1. W(CO)6 on GaN(0001), top Ga atoms three-quarters NH2-terminated and one-quarter NH3-terminated, coverage 0.95 per nm², intact: HSE06-D3//r²SCAN+rVV10 (remark: not checked against measurements; the slab has an unscreened polarization field) adsorption energy (negative if bound) -0.51 eV